formula	space group	theory	remark	transverse sound velocity v_t of the polycrystalline aggregate [km s⁻¹]	elastic Debye temperature θ_D [K]
In2TeSe	P4/mmm	DFT-PBEsol	-	1.884	208.9
SrCaZnN2	Cmcm	MACE-MPA-0 (machine-learned potential)	-	2.940	373.1
Al3GaP2As2	Pm	PET-OMAD-S (machine-learned potential)	-	3.360	400.1
ScAlIn2O6	R3	DFT-PBEsol	-	3.643	540.4
LuThAl6	P-6m2	MACE-MPA-0 (machine-learned potential)	-	2.466	301.5
Cs2AlGaS4	C2	DFT (r2SCAN)	-	1.604	168.9
MgZnGeSiN4	P1	PET-OMat-S (machine-learned potential)	-	4.686	690.5
CoAg3	Pm-3m	EAM (force field)	not the ground state	2.141	286.1
Ba2ScGaO4F2	I4/mmm	DFT (LDA)	-	3.596	506.1
ordered Ta0.5Nb0.5W6	Cmmm	GFN1-xTB (tight binding)	-	2.801	362.7
ordered Hf0.25Zr0.75Mn2	P3m1	SevenNet-0 (machine-learned potential)	-	1.493	208.2
Al4In2WO12	P1	MACE-MPA-0+D3(BJ) (machine-learned potential)	-	3.134	480.7
ordered Al0.75Ga0.25As	P-43m	DFT-PBEsol	-	3.131	364.7
Fe4MnPdPt2Ni8	Fmm2	PET-OMat-S (machine-learned potential)	-	2.747	395.2
RuPd	P4/mmm	DFT-PBEsol	-	3.234	446.7
Zn4Se2STe	Pm	PET-MAD-S 1.6 (machine-learned potential)	-	2.370	275.6